First-principles data

According to rMS-RPBEl, Au2CuSbS4 [I-42m] (on the lattice of Ag2CuSbS4) has a DOS within ~0.2 eV of EF of 0.273 states/eV per atom. According to DFT (r2SCAN), hexagonal Mn-Pb compound Mn2Pb [P-62m] has a magnetization M of 2.43 μB per atom. At the hybrid DFT (HSE06) level, rhombohedral tantalum titanium oxide (TaTi3O8) [R-3] shows a mean atomic volume of 9.8 Å³ per atom. At the DFT-PBEsol level, tetragonal Ti-Au-Al-Ga compound Ti2Au2AlGa [P-4m2] (remark: doubtful) shows a conduction-band effective mass of 0.65 mₑ. At the LAK level, cubic strontium vanadium fluoride (SrVF6) [Fm-3m] shows a magnetization M of 0.12 μB per atom. According to v2-sregTM, rhombohedral iridium telluride (Ir3Te4) [R-3m] (ε_biax = -0.8% in the (11-20) plane) has a DOS within ~0.2 eV of EF of 0.901 states/eV per atom. According to DFT (r2SCAN), tetragonal In3P2As [I-4m2] has a total energy with respect to the P-4m2 configuration with 44% unlike-atom pairs of 0.003 meV/atom. According to hybrid DFT (HSE06), monoclinic C6H14N8NiO2 [P21/c] (4 GPa) has a computed VBM–CBM gap of 2.85 eV.